DFT results

formula, space group, theory, CBM effective mass [m_e]
Ca3Hf2TiIr3Ga3, "Imm2, orthorhombic", r²SCAN, 0.93